Computed values

crystal; space group; system; theory; remark; result; lab value
MgO; Fm-3m; temperature: 400, grain: 20; r2SCAN meta-GGA; -; "κL along the highest-κ direction at 400 K (r2SCAN, BTE) 41.32 W/m-K; lattice contribution to the thermal conductivity at 400 K (directional average, single isotope per element, r2SCAN + BTE) 45.19 W/m-K; four-phonon contribution to the total scattering rate of heat-carrying phonons at 400 K (BTE, r2SCAN) 14.4 %; Λ50 at 400 K (phonon BTE, r2SCAN) 26.6 nm; aa component of the lattice thermal conductivity tensor at 400 K (BTE with r2SCAN force constants) 41.32 W/m-K; b-axis lattice thermal conductivity at 400 K from the Boltzmann transport equation with r2SCAN 41.32 W/m-K"; -
MgSi2H2Br2; R-3m; temperature: 300; r²SCAN+rVV10; -; "lattice thermal conductivity along the most conductive direction at room temperature (dispersion-corrected r2SCAN) 6.2 W/m-K; lattice contribution to the thermal conductivity at room temperature (directional average, single isotope per element, r2SCAN + BTE) 4.50 W/m-K; four-phonon contribution to the total scattering rate of heat-carrying phonons at room temperature (BTE, r2SCAN) 23.0 %; Λ50 at room temperature (phonon BTE, r2SCAN) 12.9 nm"; -
CdAu2SnS4; P-42c; temperature: 300; HSE06 hybrid DFT; -; "lattice thermal conductivity along the most conductive direction at room temperature from the Boltzmann transport equation with HSE06 1.62 W/m-K; mean lattice contribution to the thermal conductivity at room temperature with all elements monoisotopic (Boltzmann equation, HSE06) 1.43 W/m-K; relative weight of the four-phonon channel in the scattering of phonons that carry heat, from HSE06-based Boltzmann transport at room temperature 22.7 %; phonon MFP at 50% of cumulative κL at room temperature from the HSE06 Boltzmann transport equation 40.2 nm; lattice thermal conductivity along the a axis at room temperature from the Boltzmann transport equation with HSE06 1.62 W/m-K; HSE06-BTE κl ∥ b at room temperature 1.62 W/m-K"; -
Y2Mg3Ru; P4/mmm; -; r2SCAN meta-GGA; -; average volume per atom 24 Å³/atom; -
CsNaGa2Sb8; Pmn21; temperature: 300; Boltzmann equation in PET-MAD, on a structure that the potential relaxed and DFT didn't; -; "relative coherence contribution to the lattice thermal conductivity at room temperature (BTE, machine-learned potential) 39.83 %; four-phonon scattering rate normalized to the total rate for heat-carrying phonons at room temperature (BTE with MLP force constants) 24.8 %; phonon mean-free-path at a normalised accumulated thermal conductivity of 0.5 at room temperature (Peierls–Boltzmann equation, ML interatomic potential) 2.8 nm; κph(300 K) along a from Boltzmann transport with a machine-learned force field 0.52 W/m-K; lattice thermal conductivity along the b axis at room temperature from the Boltzmann transport equation with a machine-learning potential 0.21 W/m-K; c-axis κ_lat at room temperature from Boltzmann transport with a machine-learned force field 0.20 W/m-K"; -
Ni3Mo2O6; C2/m; -; harmonic phonons (r²SCAN+U, with PBEsol+U's Born charges); -; "lowest q = 0 optical phonon wavenumber at the r2SCAN+U level (negative for an unstable mode) 160 1/cm; highest zone-centre mode frequency from r²SCAN+U, neglecting LO–TO splitting 598 1/cm; r2SCAN+U frequency of the lowest cell-doubling zone-boundary phonon (imaginary modes listed as negative) 101 1/cm; largest imaginary phonon frequency (r2SCAN+U, reported as negative, 0 if none) 0 1/cm; maximum phonon frequency (r2SCAN+U) 637 1/cm; r²SCAN+U mean phonon frequency ⟨ω⟩ 337 1/cm"; -
CaPbSe2; R-3m; -; DD-r²SCANH with spin-orbit coupling; -; bandgap difference (lowest direct − fundamental, DD-r2SCANH) 0.00 eV; -
Cs2ZnSnS4; C2/c; temperature: 300; HSE06 hybrid DFT; -; "lattice thermal conductivity along the most conductive direction at room temperature from the Boltzmann transport equation with HSE06 0.60 W/m-K; mean lattice contribution to the thermal conductivity at room temperature with all elements monoisotopic (Boltzmann equation, HSE06) 0.50 W/m-K; relative weight of the four-phonon channel in the scattering of phonons that carry heat, from HSE06-based Boltzmann transport at room temperature 15.3 %; phonon MFP at 50% of cumulative κL at room temperature from the HSE06 Boltzmann transport equation 20.9 nm; lattice thermal conductivity along the a axis at room temperature from the Boltzmann transport equation with HSE06 0.60 W/m-K; HSE06-BTE κl ∥ b at room temperature 0.57 W/m-K"; -
spinel CdAl2O4; -; -; r2SCAN meta-GGA; -; "shear modulus μ 72 GPa; elastic modulus (E) 191 GPa"; -
CuAlOSe; P4/nmm; -; r²SCAN, for the best-conducting or the mean polarisation; above a zero of ε1 at 0.61 eV that is too damped to count; first plasmon energy Ep (best-conducting or mean polarisation) 12.46 eV; -
Si4As2O11; P1; -; r2SCAN meta-GGA; -; "shear modulus μ 18 GPa; elastic modulus (E) 42 GPa"; -
zinc-blende ZnS; F-43m; -; DD-r²SCANH with spin-orbit coupling; -; calculated energy gap 4.0 eV; band gap = 3.8 eV (sphalerite, p-type)